First-principles data

AgSn3Se4 [I4/mmm] / r2SCAN+rVV10 / absorption of a small sphere in water (400 to 700 nm): 10 μm²/μm³ / absorption of a small sphere in water (700 to 1350 nm): 5.0 μm²/μm³
NbS2 [R-3m] / r2SCAN+rVV10 / absorption of a small sphere in water (400 to 700 nm): 23 μm²/μm³ / absorption of a small sphere in water (700 to 1350 nm): 7.7 μm²/μm³